First-principles data

uncovered (0001) face of ruthenium, surface Ru atom (bonded to 9 Ru, and to Ru of the adsorbate; level with the adsorbate-free surface's top heavy atom) beside the adsorbed product of the step RuO4 → RuO3* + O*, 0.99 nm⁻² coverage / PBEsol ΔSCF on r2SCAN+rVV10 geometries (remark: its lab check passed, but had no case like this; the product may have lower forms) / Ru 3d5/2 core-level binding energy relative to E$_F$ (calibrated against one experimental peak) 279.74 eV / Ru 3d5/2 core-level shift with respect to the substrate line -0.25 eV
bare RuAl(110), surface Ru atom (bonded to 6 Al and 4 Ru, and to Cl and Mo of the adsorbate; 0.3 Å above the adsorbate-free surface's top heavy atom) beside reacted MoO2Cl2 (split into Cl2MoO (on Al and Ru) and O (on Al and Ru)), coverage 1.00 per nm² / r2SCAN ΔSCF on r2SCAN+rVV10 geometries (remark: its lab check passed, but had no case like this; its calibration, in a metal, may not carry over; other products may be lower) / Ru 3d5/2 core-level binding energy relative to E$_F$ (calibrated against one experimental peak) 279.17 eV
0.5 ML O(3-fold hollow)/Mo(110)-(2×1), Ru atom (in C8H10O2Ru; bonded to 6 C, and to O and 2 Mo of the surface) of reacted tricarbonyl(2,3-dimethylbutadiene)ruthenium (split into C8H10O2Ru (on Mo and O) and CO (on Mo)), 0.89 nm⁻² coverage / RPBE ΔSCF on r2SCAN+rVV10 geometries (remark: its lab check passed, but had no case like this; its calibration, in a metal, may not carry over; other products may be lower; less sure for a transition metal in a compound) / Ru 3d5/2 core-level binding energy relative to E$_F$ (calibrated against one experimental peak) 280.59 eV
chlorine-passivated Si(100)-2×1 surface with a single Cl on every dimer atom, Ru atom (in O4Ru; bonded to 4 O, and to Si of the surface) of reacted RuO4 (split into Ru (on Si) and 4 × O (on Si)), 0.85 nm⁻² coverage / PBEsol ΔSCF on r2SCAN+rVV10 geometries (remark: its lab check passed, but had no case like this; its calibration, in a metal, may not carry over; other products may be lower; less sure, as electrons probably drifted into a level that the hole pulls down; less sure for a transition metal in a compound) / ruthenium 3d5/2 ionisation energy referred to the adsorbate-free surface's vacuum level after calibration against a single measured line 284.38 eV